DFT-r2SCAN run on trigonal GaScN₂ [#156], +5.4% shear strain between [11-20] and [0001] finished: electron effective mass m* = 0.27 m_e
r²SCAN+rVV10 run on orthorhombic Mo₃WSe₈ [#25], +1.5% biaxial strain in the (010) plane finished: electron effective mass m* = 0.70 m_e
DFT-PBE run on hexagonal NiCu [#187] finished: average volume per atom = 11.4 Å^3/atom
DFT-PBE run on monoclinic Sn₂Ge₃Si₃ [#8], +2.4% uniaxial strain along [100] finished: N(E) within ~0.4 eV of EF = 0.068 states/eV per atom
DFT-PBE run on orthorhombic Zn₃SSe₂ [#36], -3% biaxial strain in the (100) plane finished: electron effective mass m* = 0.13 m_e
DFT-PBE run on orthorhombic MgSrOTe [#63] finished: electron effective mass m* = 0.24 m_e
MACE-MPA-0+D3(BJ) (machine-learned potential) run on tetragonal Al₂GaInN₄ [#111], at 5 GPa finished: average volume per atom = 11.5 Å^3/atom
DFT (LDA) run on tetragonal CuCoPtMo₉ [#99] finished: N(E) within ~0.4 eV of EF = 0.857 states/eV per atom, spin polarization around the Fermi energy = -1.16 %, largest local magnetic moment (spin contribution) = 0.159 μB
rigid-ion Morse (force field) run on orthorhombic ZnMg₃O₄ [#25], +1.5% biaxial strain in the (010) plane finished: average volume per atom = 11.4 Å^3/atom
MACE-MPA-0 (machine-learned potential) run on Zr2Si3O10 [C2] finished: K0 = 47 GPa
RPBE run on antiperovskite InCo₃N, +2% uniaxial strain along [111] finished: N(E) within ~0.2 eV of EF = 0.560 states/eV per atom, spin polarization around the Fermi energy = -48.05 %, largest local magnetic moment (spin contribution) = 1.016 μB, elastic strain energy = 3.122 meV/atom, σ (uniaxial, tension positive) = 4.378 GPa
DFT-PBEsol run on PdTa₂S₆, 2D form, +1% biaxial strain in its plane finished: N(E) within ~0.2 eV of EF = 0.155 states/eV per atom, elastic strain energy = 2.106 meV/atom, average in-plane stress σ2D (+ tensile, − compressive) = 1.101 N/m
PBE+D3(BJ) run on CdI2-type MgI₂ finished: mass density = 4.594 g/cm³, average distance from each atom to its closest neighbor = 2.912 Å, a-axis lattice constant = 4.124 Å, length of lattice vector c = 6.826 Å, mean distance d_avg of the 3 nearest atoms from the I site = 2.912 Å [experiment: density 4.43 g/cm³ (hexagonal), a = 4.14 Å (CdI2 type)]
DFT (LDA) run on tetragonal Ga₅CuSe₈ [#111], -2.4% uniaxial strain along [110] finished: average volume per atom = 22.4 Å^3/atom
DFT (LDA) run on orthorhombic Ni₂Co₃Fe₅ [#65] finished: DOS at EF = 1.172 states/eV per atom, spin polarization around the Fermi energy = -72.75 %, largest local magnetic moment (spin contribution) = 2.670 μB
HSEsol run on TeMoO₆, 2D form (remark: doubtful: this k-mesh is coarse for a metal) finished: VBM depth below vacuum = 9.20 eV
WC run on orthorhombic TiHfSi₄ [#38], +3% biaxial strain in the (001) plane finished: N(E) within ~0.2 eV of EF = 0.305 states/eV per atom
DFT-PBE run on tetragonal Ti₂SrPbO₆ [#99] finished: ΔHf = -2.74 eV atom⁻¹
DFT-PBEsol run on NiCoO₄, 2D form finished: electron work function = 7.62 eV
PBE+D3 run on rhombohedral InLiNF [#160] finished: calculated Eg = 0.94 eV
DFT-PBEsol run on Sc5AlN6 [C2/m], -1% biaxial strain in the (001) plane (remark: doubtful: the gap is so narrow that the bands may be crossed or inverted) finished: calculated lowest direct bandgap = 0.640 eV
DFT-PBEsol run on B1 InSb, -0.5% uniaxial strain along [111] finished: min. optical phonon freq. at Γ (imag. as negative) = 108.9 cm^-1
WC run on CsCl-type InPd finished: calculated Eg = 0.00 eV [experiment: band gap 0 eV (B2, a metal, no gap)]
PBE+SOC run on trigonal GaAgCaSb₂ [#156], +1% biaxial strain in the (10-10) plane finished: N(E) within ~0.2 eV of EF = 0.282 states/eV per atom
PET-OMat-S (machine-learned potential) run on tetragonal Ni₂IrRuSi₈ [#123] finished: min. optical phonon freq. at Γ (imag. as negative) = 109.5 cm^-1
WC run on monoclinic HgMg₃F₈ [#12] finished: min. optical phonon freq. at Γ (imag. as negative) = 53.31 cm^-1
DFT-PBEsol run on Rb4PdPtC4 [C2/m] finished: average volume per atom = 25.7 Å^3/atom
SevenNet-0 (machine-learned potential) run on rhombohedral LiIn₄F₅ [#166] (remark: without LO-TO splitting) finished: maximum zone-center phonon frequency (no LO-TO splitting) = 310 cm^-1
DFT-PBE run on triclinic WCuS₄ [#2] finished: N(E) within ~0.4 eV of EF = 0.439 states/eV per atom
DFT-PBE run on tetragonal PdTa [#129] finished: mass density = 14.28 g/cm³, average distance from each atom to its closest neighbor = 2.715 Å, a-axis lattice constant = 3.313 Å, length of lattice vector c = 6.089 Å, mean distance d_avg of the 8 nearest atoms from the Pd site = 2.776 Å
AM05 run on trigonal Al₂NP [#156], +2% biaxial strain in the (0001) plane, other dimensions held (remark: without LO-TO splitting) finished: maximum zone-center phonon frequency (no LO-TO splitting) = 633 cm^-1
PET-OMat-S (machine-learned potential) run on monoclinic Cd₄SiS₆ [#9], +4.5% shear strain between [010] and [001] finished: elastic strain energy = 2.868 meV/atom, shear component of the stress tensor = 0.827 GPa